RbCuScS3 (space group Cmcm) by r²SCAN => net spin moment 0.0 μ_B/atom